Relaxed structures from a DFT study of Cu on In's site at the P core of the perfect 60° dislocation in InP (F-43m)

They can include metastable forms and reference structures, such as a clean host or a free molecule. Learned potentials proposed many of the starting structures, and made any amorphous part.

The host after the guest has left (288 In and 288 P atoms), relaxed in r2SCAN:
576
Lattice="19.6787 -20.5315 -0.9592 23.5939 20.5315 0.4259 0 0 16.707" pbc="T T T"
P 25.754 -0.467 -0.307
P 23.928 -3.842 -0.03
In 19.052 -2.972 -0.038
In 26.341 -2.986 -0.027
P 11.268 -0.636 0.041
P 21.712 -7.256 0.135
In 24.115 -6.403 0.115
P 16.708 -3.872 0.059
P 31.573 -3.566 0.11
P 21.538 -17.545 0.197
In 24.004 -16.682 0.181
P 24.15 -14.106 0.226
P 26.645 -10.674 0.216
In 21.784 -9.819 0.205
In 29.075 -9.798 0.249
P 29.088 -7.184 0.164
In 16.906 -6.417 0.198
In 31.516 -6.221 0.212
In 16.828 -16.704 0.252
P 16.969 -14.152 0.311
In 26.593 -13.267 0.252
In 19.358 -13.249 0.251
P 19.387 -10.69 0.251
In 14.639 -9.901 0.342
P 14.573 -7.38 0.316
In 34.204 -2.896 0.412
P 12.242 -10.714 0.486
In 12.004 -3.05 0.456
In 9.811 -6.564 0.585
P 42.156 -0.478 0.571
In 37.481 0.423 0.606
P 7.411 -7.334 0.73
P 9.725 -4.067 0.689
P 35.008 -0.423 0.688
P 38.018 2.94 0.751
In 5.346 -2.944 0.86
In 33.456 4.057 0.928
In 35.86 7.299 0.858
In 8.615 0.346 1.001
P 33.446 6.562 0.981
P 6.059 -0.473 1.077
In 1.345 0.45 1.085
P 31.097 3.174 1.059
In 31.02 10.684 1.08
P 9.224 2.878 1.197
In 28.666 7.347 1.165
P 28.623 9.869 1.19
In 11.775 3.615 1.344
P 11.777 6.263 1.305
P 26.316 6.419 1.304
P 14.21 9.833 1.281
P 21.488 9.81 1.344
In 16.647 10.676 1.339
In 23.887 10.687 1.298
P 23.951 13.241 1.33
P 16.728 13.258 1.334
In 26.345 14.143 1.267
In 26.449 3.876 1.365
P 19.119 6.393 1.406
In 14.189 7.219 1.354
In 21.523 7.251 1.381
In 19.177 14.09 1.363
P 19.408 16.651 1.425
P 26.534 16.689 1.353
In 21.872 17.537 1.417
P 16.857 2.961 1.5
P 24.107 2.959 1.49
In 19.262 3.83 1.508
P 14.903 -0.501 1.7
P 29.317 -0.421 1.735
In 17.261 0.407 1.711
In 24.52 0.428 1.75
P 22.153 -0.458 1.784
In 22.66 -2.986 2.035
In 31.426 0.851 2.019
P 20.278 -3.847 2.071
P 27.675 -3.801 2.095
In 15.473 -3.001 2.119
In 30.117 -2.895 2.137
P 25.372 -7.244 2.213
In 20.487 -6.401 2.216
In 27.793 -6.379 2.233
P 17.955 -17.587 2.333
In 20.376 -16.671 2.289
P 20.533 -14.109 2.336
In 22.951 -13.242 2.31
P 22.995 -10.673 2.295
P 30.277 -10.724 2.35
In 18.195 -9.827 2.34
In 25.414 -9.821 2.292
P 18.109 -7.276 2.287
P 32.729 -7.161 2.322
In 15.823 -13.27 2.406
P 15.826 -10.736 2.424
In 13.394 -6.598 2.42
P 13.253 -4.106 2.398
In 35.204 -6.391 2.46
P 35.394 -3.813 2.506
In 11.041 -9.916 2.589
P 11.007 -7.407 2.637
In 37.917 -3 2.56
P 38.574 -0.495 2.687
In 41.032 0.416 2.662
In 6.272 -6.458 2.835
In 8.699 -3.168 2.831
In 34.053 0.673 2.813
In 36.962 3.903 2.847
P 37.024 6.428 2.923
P 6.318 -3.927 2.952
P 34.567 3.152 2.992
P 11.589 -1.115 3.142
In 32.263 7.359 3.087
P 32.216 9.869 3.15
P 9.462 -0.728 3.208
P 2.484 -0.44 3.169
In 4.974 0.437 3.18
P 5.495 2.976 3.243
In 29.92 4.036 3.162
P 29.871 6.543 3.239
In 8.006 3.756 3.288
P 8.112 6.355 3.306
In 27.443 10.714 3.291
P 27.47 13.248 3.347
In 10.563 7.186 3.374
In 25.113 7.273 3.396
P 17.862 9.81 3.433
P 25.065 9.82 3.381
In 13.003 10.746 3.355
In 20.284 10.664 3.434
P 20.365 13.227 3.449
In 22.784 14.107 3.427
P 13.118 2.882 3.508
P 27.647 3.005 3.458
P 15.45 6.375 3.461
P 22.733 6.389 3.472
In 17.875 7.236 3.484
P 23.015 16.661 3.5
In 25.439 17.584 3.46
P 20.509 2.965 3.616
In 15.557 3.791 3.559
In 22.891 3.836 3.566
In 13.557 0.35 3.738
In 20.895 0.424 3.839
In 28.078 0.497 3.786
P 18.513 -0.454 3.854
P 25.759 -0.471 3.867
P 23.928 -3.846 4.146
In 19.047 -2.974 4.14
In 26.34 -2.99 4.149
P 16.703 -3.873 4.221
P 21.709 -7.26 4.311
P 29.088 -7.187 4.337
In 24.113 -6.407 4.287
P 31.573 -3.568 4.284
P 21.533 -17.542 4.374
In 16.826 -16.699 4.429
In 23.992 -16.666 4.371
P 24.146 -14.096 4.401
In 26.592 -13.268 4.424
In 19.354 -13.249 4.428
P 19.38 -10.689 4.427
P 26.645 -10.676 4.386
In 21.781 -9.823 4.38
In 29.075 -9.801 4.421
In 16.906 -6.42 4.374
In 31.516 -6.224 4.386
P 16.962 -14.146 4.492
In 14.646 -9.924 4.529
P 14.583 -7.404 4.505
In 12.034 -3.218 4.473
P 12.255 -10.755 4.641
In 34.205 -2.894 4.586
P 42.157 -0.477 4.742
In 9.815 -6.643 4.753
In 37.479 0.429 4.779
P 7.401 -7.355 4.902
P 9.752 -4.151 4.873
P 35.004 -0.419 4.863
P 38.014 2.948 4.928
In 35.867 7.264 5.027
In 5.35 -2.94 5.076
In 33.454 4.045 5.103
P 31.097 3.159 5.235
P 33.445 6.548 5.156
P 6.111 -0.463 5.282
In 1.344 0.453 5.256
In 28.66 7.337 5.341
In 31.014 10.662 5.256
In 8.674 0.33 5.382
P 9.231 2.872 5.407
P 28.615 9.859 5.366
In 26.446 3.87 5.54
P 11.773 6.276 5.495
P 26.31 6.412 5.48
In 14.193 7.215 5.536
P 14.209 9.829 5.46
P 21.484 9.805 5.521
In 16.647 10.672 5.516
In 23.882 10.685 5.476
P 23.95 13.24 5.508
P 16.727 13.255 5.511
In 19.176 14.089 5.541
In 26.344 14.145 5.451
P 26.537 16.695 5.544
In 11.77 3.648 5.559
P 19.11 6.383 5.582
In 21.516 7.245 5.557
P 19.407 16.65 5.604
In 21.87 17.538 5.598
P 16.842 2.952 5.682
P 24.105 2.953 5.664
In 19.256 3.819 5.687
P 14.828 -0.526 5.911
P 22.157 -0.466 5.947
P 29.317 -0.424 5.913
In 17.22 0.402 5.905
In 24.522 0.423 5.92
P 20.272 -3.854 6.248
In 22.656 -2.994 6.211
In 31.425 0.845 6.218
P 27.675 -3.803 6.271
In 15.507 -3.015 6.297
In 30.118 -2.897 6.312
P 25.37 -7.242 6.386
In 20.486 -6.407 6.394
In 27.793 -6.379 6.407
P 17.954 -17.582 6.51
In 20.375 -16.668 6.469
P 20.532 -14.107 6.512
In 22.95 -13.242 6.492
P 22.994 -10.673 6.471
P 30.276 -10.712 6.527
In 18.192 -9.83 6.52
In 25.412 -9.816 6.462
P 18.105 -7.278 6.466
P 32.729 -7.157 6.498
P 13.262 -4.086 6.507
In 15.819 -13.267 6.594
P 15.819 -10.731 6.624
In 13.384 -6.605 6.591
In 35.204 -6.388 6.636
In 11.06 -9.995 6.749
P 35.391 -3.811 6.681
In 37.912 -2.996 6.734
P 11.031 -7.496 6.782
In 41.029 0.421 6.833
P 38.572 -0.492 6.859
In 6.282 -6.462 7.011
In 8.742 -3.189 6.986
In 34.059 0.673 6.994
In 36.961 3.908 7.031
P 6.349 -3.931 7.142
P 37.019 6.434 7.114
P 34.566 3.154 7.172
P 2.477 -0.434 7.339
In 29.919 4.026 7.336
In 32.259 7.343 7.261
P 32.216 9.852 7.324
In 4.963 0.461 7.359
P 5.493 2.995 7.422
P 29.867 6.532 7.414
In 8.001 3.776 7.491
P 8.108 6.373 7.481
In 27.441 10.714 7.465
In 13.004 10.751 7.532
P 27.476 13.249 7.525
P 9.337 -0.765 7.62
P 27.645 2.999 7.634
P 15.446 6.365 7.644
P 22.734 6.389 7.646
In 10.558 7.202 7.564
In 25.113 7.272 7.571
P 17.861 9.806 7.61
P 25.064 9.82 7.556
In 20.284 10.661 7.612
P 20.366 13.226 7.626
In 22.785 14.107 7.607
In 25.438 17.588 7.649
P 13.104 2.849 7.704
In 15.55 3.779 7.748
In 22.895 3.836 7.74
In 17.873 7.229 7.663
P 23.015 16.662 7.68
P 20.514 2.963 7.79
P 18.538 -0.46 8.007
P 25.754 -0.476 8.042
In 13.6 0.326 7.996
In 20.914 0.422 8
In 28.073 0.491 7.963
P 23.927 -3.849 8.323
In 19.045 -2.982 8.319
In 26.339 -2.993 8.325
P 16.694 -3.879 8.411
P 21.709 -7.261 8.489
P 29.089 -7.177 8.513
In 24.114 -6.41 8.465
P 31.574 -3.563 8.461
P 11.363 -1.014 8.463
P 21.538 -17.539 8.551
In 16.825 -16.699 8.608
In 24.005 -16.674 8.573
P 24.149 -14.098 8.58
In 19.356 -13.249 8.608
In 26.584 -13.241 8.593
P 19.382 -10.689 8.606
P 26.643 -10.655 8.558
In 21.782 -9.823 8.558
In 29.076 -9.787 8.597
In 16.901 -6.428 8.553
In 31.517 -6.217 8.562
In 12.086 -3.478 8.631
P 16.963 -14.145 8.675
In 14.629 -9.887 8.719
P 14.554 -7.356 8.71
In 34.205 -2.893 8.763
P 12.244 -10.734 8.855
In 9.819 -6.834 8.899
P 9.788 -4.366 8.918
P 42.149 -0.477 8.912
P 35.01 -0.42 9.042
In 37.483 0.43 8.956
P 7.381 -7.399 9.076
P 38.014 2.949 9.108
In 35.865 7.282 9.222
In 5.355 -2.934 9.257
In 33.456 4.051 9.283
P 33.446 6.555 9.337
In 1.333 0.461 9.425
P 31.097 3.168 9.414
In 30.997 10.624 9.431
P 5.999 -0.445 9.482
In 28.655 7.321 9.517
P 28.6 9.841 9.54
P 9.213 2.942 9.609
P 14.212 9.84 9.635
In 26.35 14.147 9.629
In 26.445 3.865 9.717
P 11.777 6.29 9.672
P 26.304 6.406 9.656
In 14.194 7.229 9.716
In 21.527 7.252 9.734
P 21.491 9.811 9.698
In 16.65 10.678 9.692
In 23.89 10.689 9.654
P 23.956 13.243 9.687
P 16.727 13.26 9.686
In 19.176 14.092 9.716
P 26.544 16.694 9.727
P 24.103 2.951 9.84
In 11.766 3.658 9.759
P 19.122 6.394 9.759
P 19.4 16.652 9.777
In 21.86 17.54 9.77
P 16.866 2.962 9.859
In 19.274 3.832 9.861
P 14.945 -0.526 10.069
P 22.156 -0.466 10.123
P 29.319 -0.421 10.09
In 17.303 0.419 10.067
In 24.522 0.421 10.096
In 8.375 0.522 10.163
P 20.272 -3.853 10.426
P 27.676 -3.799 10.448
In 22.657 -2.993 10.387
In 31.429 0.848 10.38
In 15.486 -3.035 10.49
In 30.119 -2.894 10.49
P 10.426 -0.967 10.501
In 20.376 -16.671 10.646
P 22.997 -10.671 10.648
In 25.415 -9.815 10.644
P 18.103 -7.277 10.645
P 25.373 -7.24 10.565
In 20.485 -6.407 10.571
In 27.794 -6.376 10.586
P 17.956 -17.587 10.684
P 20.537 -14.109 10.688
In 22.955 -13.24 10.67
P 30.282 -10.688 10.703
In 18.192 -9.829 10.698
P 32.732 -7.146 10.675
In 15.817 -13.255 10.771
P 15.814 -10.716 10.801
In 13.37 -6.548 10.823
In 35.207 -6.383 10.813
P 13.213 -4.027 10.813
P 35.392 -3.807 10.859
In 37.912 -2.995 10.912
In 11.053 -9.943 10.972
P 11.012 -7.436 11.024
In 8.959 -3.212 10.979
P 38.574 -0.493 11.037
In 41.031 0.418 11.01
In 6.321 -6.401 11.176
In 34.059 0.674 11.171
In 36.961 3.909 11.211
P 6.496 -3.862 11.277
P 37.021 6.435 11.299
P 34.566 3.155 11.351
In 32.264 7.354 11.444
P 2.41 -0.433 11.526
In 29.921 4.033 11.517
P 32.219 9.864 11.506
In 4.884 0.431 11.593
P 5.523 2.979 11.608
P 29.871 6.541 11.593
In 27.461 10.735 11.643
In 8.029 3.892 11.687
P 8.104 6.461 11.665
In 10.572 7.232 11.74
In 25.122 7.284 11.749
P 25.082 9.833 11.734
In 13.01 10.766 11.708
P 27.515 13.275 11.695
P 27.647 3.005 11.812
P 15.468 6.401 11.818
P 22.743 6.398 11.825
In 17.891 7.251 11.839
P 17.87 9.823 11.786
In 20.291 10.67 11.787
P 20.366 13.233 11.801
In 22.784 14.109 11.781
In 25.417 17.586 11.82
P 13.165 2.902 11.861
In 15.582 3.823 11.918
In 22.902 3.844 11.918
P 23 16.662 11.853
P 20.522 2.971 11.969
In 13.693 0.369 12.093
In 28.077 0.496 12.14
P 25.758 -0.471 12.219
P 18.55 -0.449 12.198
In 20.925 0.429 12.183
P 11.427 -0.706 12.403
P 23.929 -3.846 12.499
In 19.045 -2.975 12.496
In 26.341 -2.988 12.502
In 24.116 -6.408 12.643
P 16.697 -3.878 12.596
P 31.575 -3.561 12.64
P 21.536 -17.54 12.729
In 24.004 -16.671 12.724
P 26.643 -10.647 12.749
In 21.785 -9.823 12.735
P 21.712 -7.26 12.664
P 29.09 -7.175 12.694
In 16.903 -6.423 12.736
In 31.518 -6.215 12.741
In 16.828 -16.704 12.781
P 16.968 -14.151 12.841
P 24.15 -14.095 12.76
In 19.359 -13.251 12.782
In 26.584 -13.231 12.799
P 19.386 -10.691 12.78
In 29.078 -9.786 12.781
In 14.631 -9.873 12.902
P 14.555 -7.343 12.909
In 12.076 -3.125 12.94
In 34.206 -2.892 12.942
P 12.249 -10.726 13.046
In 9.809 -6.561 13.1
P 42.134 -0.477 13.1
In 8.72 0.404 13.122
In 37.486 0.427 13.135
P 9.766 -4.051 13.196
P 35.01 -0.419 13.219
P 7.413 -7.326 13.252
P 38.016 2.946 13.284
In 5.359 -2.931 13.375
In 35.865 7.289 13.404
In 33.456 4.054 13.462
P 33.448 6.559 13.518
P 6.076 -0.503 13.616
In 1.31 0.461 13.625
P 31.098 3.171 13.593
In 31.025 10.689 13.605
P 9.281 2.949 13.733
In 28.668 7.351 13.693
P 28.629 9.875 13.719
P 11.798 6.319 13.838
P 26.318 6.422 13.834
P 14.219 9.857 13.812
In 23.891 10.689 13.829
In 26.352 14.139 13.794
In 11.79 3.69 13.902
In 26.451 3.879 13.894
P 19.126 6.401 13.937
In 14.207 7.25 13.89
In 21.53 7.256 13.911
P 21.493 9.814 13.874
In 16.656 10.688 13.87
P 23.957 13.241 13.858
P 16.73 13.267 13.864
In 19.178 14.094 13.894
P 26.554 16.679 13.872
P 16.873 2.979 14.035
P 24.11 2.961 14.019
In 19.279 3.84 14.04
P 19.399 16.654 13.956
In 21.858 17.539 13.952
P 14.95 -0.504 14.227
P 22.164 -0.459 14.305
P 29.317 -0.419 14.269
In 17.299 0.435 14.257
In 24.528 0.43 14.275
P 20.278 -3.849 14.599
P 27.676 -3.798 14.627
In 22.661 -2.987 14.563
In 31.426 0.853 14.567
P 25.372 -7.236 14.747
In 20.49 -6.403 14.746
In 15.489 -3.006 14.669
In 30.118 -2.892 14.668
In 20.377 -16.67 14.822
In 22.953 -13.241 14.847
P 22.997 -10.671 14.827
In 25.414 -9.811 14.831
P 18.113 -7.278 14.82
In 27.794 -6.375 14.765
P 17.956 -17.587 14.862
P 20.536 -14.109 14.867
In 15.824 -13.271 14.938
P 30.279 -10.707 14.882
In 18.199 -9.828 14.872
P 32.73 -7.152 14.853
P 15.83 -10.737 14.961
In 13.354 -6.473 14.993
In 35.204 -6.386 14.992
P 13.202 -3.949 15.032
P 35.392 -3.81 15.037
In 11.044 -9.879 15.13
In 37.912 -2.999 15.092
P 10.995 -7.362 15.178
P 38.572 -0.495 15.218
In 41.027 0.418 15.199
In 8.723 -3.064 15.317
In 34.058 0.672 15.348
In 6.289 -6.442 15.364
In 36.962 3.905 15.386
P 6.36 -3.916 15.457
P 9.438 -0.606 15.472
P 34.567 3.153 15.527
P 37.024 6.431 15.472
In 32.266 7.376 15.618
P 2.452 -0.439 15.693
In 4.95 0.416 15.677
In 29.922 4.045 15.692
P 32.223 9.889 15.68
P 5.508 2.964 15.763
In 8.02 3.783 15.797
P 8.111 6.384 15.836
P 29.876 6.553 15.768
In 27.451 10.722 15.821
In 10.565 7.205 15.91
In 25.12 7.279 15.927
P 25.073 9.826 15.911
In 13.005 10.757 15.887
P 27.485 13.256 15.874
P 13.152 2.874 16.009
P 27.649 3.011 15.988
P 15.462 6.391 15.991
P 22.741 6.396 16.002
In 17.884 7.247 16.016
P 17.868 9.82 15.963
In 20.29 10.669 15.964
P 20.369 13.232 15.977
In 22.788 14.109 15.954
P 23.018 16.662 16.024
In 25.444 17.584 15.974
P 20.52 2.972 16.148
In 15.562 3.807 16.092
In 22.9 3.844 16.096
In 13.564 0.299 16.214
In 28.073 0.501 16.318
P 18.555 -0.448 16.376
In 20.926 0.432 16.365
